We ran rev-vdW-DF2 on TiMnPb (space group No. 194) (remark: doubtful) and found that its density of states within about 0.2 eV of the Fermi level is 0.940 states/eV per atom, its spin polarisation near the Fermi level is -13.89 % and its largest spin moment on one atom is 3.178 μB.